First-principles data

Crystal, Symmetry, Case, Theory, Effective mass of electrons [m₀]
HfO2, C2/m, +0.8% biaxial strain in the (100) plane, GLLB-SC, 2.28